DFT results

Crystal	Symmetry	Method	Density of states N(E) averaged over approximately EF ± 0.2 eV [states/eV per atom]	G_VRH [GPa]	E_Hill [GPa]	Elastic tensor component C11 [GPa]	Elastic tensor component C12 [GPa]	Elastic tensor component C13 [GPa]
tetragonal CaRu2GeAs	#107	hybrid DFT (HSE06)	0.376	69.20	173.7	251.0	74.46	67.17